When Rb2PtAs2 in Cmcm is calculated with r²SCAN+rVV10, the volumetric mass density is 5.73 g/cc, the E_compound − E_competing phases is -10 meV atom⁻¹ and the cohesive energy (E_coh) is 3.38 eV/atom. We ran r²SCAN+rVV10 on Rh2IrZn5 in Pnma and found that its formation enthalpy is -0.4 eV/atom. We ran DFT-r2SCAN on tetragonal Rb3PdF5 in P4/mbm and found that its volumetric mass density is 4.31 g/cc, its E_compound − E_competing phases is 8 meV atom⁻¹ and its cohesive energy (E_coh) is 3.67 eV/atom. When monoclinic VO in C2/m (double counting: following, kelvin: 600) is calculated with PBEsol+DMFT at 600 K, the proportion of states on the magnetic ions at the poorer edge of the DMFT band gap, defined as 0 if the gap is absent or set by a broad band is 0.0 %. When triclinic Hg3ReO6 in P-1 is calculated with r²SCAN+rVV10, the volumetric mass density is 7.87 g/cc and the cohesive energy (E_coh) is 3.74 eV/atom. When monoclinic La2GaAlO6 in C2/m is calculated with DFT-HSE06, the calculated band-gap energy is 5.3 eV. We ran spin-polarised G0W0@HSE06 on orthorhombic RbLiMnO2 in Amm2 and found that its E(lowest unoccupied d) − E_CBM (G₀W₀/HSE06) is 2.01 eV. When NiInGaS4 in P3m1 is calculated with DFT-r2SCAN, the net magnetisation per magnetic atom with non-collinear spins allowed is 0.00 μB. We ran r²SCAN+rVV10 on Rb2MnF4 in I4/mmm and found that its calculated minimum direct energy gap is 3.17 eV. We ran DFT-r2SCAN on NaZn2InTe4 in R-3m and found that its volumetric mass density is 5.44 g/cc, its E_compound − E_competing phases is 48 meV atom⁻¹ and its cohesive energy (E_coh) is 2.55 eV/atom. We ran DFT-PBE on monoclinic Ag2Sn2Se3 in Cm and found that its volumetric mass density is 6.40 g/cc, its E_compound − E_competing phases is 32 meV atom⁻¹ and its cohesive energy (E_coh) is 3.01 eV/atom. We ran DFT-r2SCAN on hexagonal ZrBeGa in P63/mmc and found that its average volume per atom is 15 A^3/atom.